Calculated properties

1. a-TiO<sub>2</sub>–Bi<sub>2</sub>O<sub>3</sub>–Nb<sub>2</sub>O<sub>5</sub> (59.2 mol% TiO<sub>2</sub>, 23.2 mol% Bi<sub>2</sub>O<sub>3</sub>, 17.6 mol% Nb<sub>2</sub>O<sub>5</sub>): r²SCAN with HSE06's shift (remark: a learned potential made the glass) computed Tauc gap 3.785 eV, refractive index at 633 nm 2.356
2. a-SnO<sub>2</sub>–ZrO<sub>2</sub>–In<sub>2</sub>O<sub>3</sub> (80 mol% SnO<sub>2</sub>, 14.7 mol% ZrO<sub>2</sub>, 5.3 mol% In<sub>2</sub>O<sub>3</sub>): r²SCAN with HSE06's shift (remark: a learned potential made the glass) computed Tauc gap 2.665 eV, refractive index at 633 nm 2.081
3. amorphous Ti19Nb11Te70 oxide: r²SCAN with HSE06's shift (remark: a learned potential made the glass) computed Tauc gap 3.481 eV, refractive index at 633 nm 2.243
4. a-Ge<sub>16</sub>Sb<sub>24</sub>Se<sub>60</sub> (at.%): r²SCAN with HSE06's shift (remark: a learned potential made the glass; this method failed a lab check: Tauc gap, between like materials) computed Tauc gap 1.389 eV
5. a-Si<sub>0.55</sub>Al<sub>0.45</sub>O<sub>0.85</sub>N<sub>0.62</sub>: r²SCAN with HSE06's shift (remark: a learned potential made the glass) computed Tauc gap 5.112 eV, refractive index at 633 nm 1.766
6. a-SiO<sub>2</sub>–Na<sub>2</sub>O (82.4 mol% SiO<sub>2</sub>, 17.6 mol% Na<sub>2</sub>O): r²SCAN with HSE06's shift (remark: a learned potential made the glass) computed Tauc gap 6.004 eV, refractive index at 633 nm 1.482
7. amorphous Ti37Hf36Al27 oxide: r²SCAN with HSE06's shift (remark: a learned potential made the glass) computed Tauc gap 4.173 eV, refractive index at 633 nm 2.107
8. a-SiO<sub>2</sub>–Al<sub>2</sub>O<sub>3</sub> (88.3 mol% SiO<sub>2</sub>, 11.7 mol% Al<sub>2</sub>O<sub>3</sub>): r²SCAN with HSE06's shift (remark: a learned potential made the glass) computed Tauc gap 6.865 eV, refractive index at 633 nm 1.492
9. a-Ta<sub>2</sub>O<sub>5</sub>–Al<sub>2</sub>O<sub>3</sub> (51 mol% Ta<sub>2</sub>O<sub>5</sub>, 49 mol% Al<sub>2</sub>O<sub>3</sub>): r²SCAN with HSE06's shift (remark: a learned potential made the glass) computed Tauc gap 4.972 eV, refractive index at 633 nm 1.907
10. amorphous Al51Hf26Si23 oxynitride with 30% N: r²SCAN with HSE06's shift (remark: a learned potential made the glass) computed Tauc gap 4.406 eV, refractive index at 633 nm 1.925
11. a-Al<sub>2</sub>O<sub>3</sub>–Y<sub>2</sub>O<sub>3</sub>–HfO<sub>2</sub>–Sc<sub>2</sub>O<sub>3</sub> (24.8 mol% Al<sub>2</sub>O<sub>3</sub>, 23.3 mol% Y<sub>2</sub>O<sub>3</sub>, 45 mol% HfO<sub>2</sub>, 7 mol% Sc<sub>2</sub>O<sub>3</sub>): r²SCAN with HSE06's shift (remark: a learned potential made the glass) computed Tauc gap 5.688 eV, refractive index at 633 nm 1.941
12. a-Ge<sub>32</sub>Te<sub>40</sub>Se<sub>28</sub> (at.%): r²SCAN with HSE06's shift (remark: a learned potential made the glass; this method failed a lab check: Tauc gap, between like materials) computed Tauc gap 0.809 eV
13. a-Al<sub>2</sub>O<sub>3</sub>–HfO<sub>2</sub>–ZrO<sub>2</sub> (68.1 mol% Al<sub>2</sub>O<sub>3</sub>, 23.5 mol% HfO<sub>2</sub>, 8.4 mol% ZrO<sub>2</sub>): r²SCAN with HSE06's shift (remark: a learned potential made the glass) computed Tauc gap 5.651 eV, refractive index at 633 nm 1.781
14. amorphous Sb49As5Se30Te16: r²SCAN with HSE06's shift (remark: a learned potential made the glass; this method failed a lab check: Tauc gap, between like materials) computed Tauc gap 0.734 eV
15. amorphous Al43Sc29Hf28 oxide: r²SCAN with HSE06's shift (remark: a learned potential made the glass) computed Tauc gap 5.708 eV, refractive index at 633 nm 1.942
16. amorphous Hf48Y25La18Al9 oxide: r²SCAN with HSE06's shift (remark: a learned potential made the glass) computed Tauc gap 5.474 eV, refractive index at 633 nm 2.036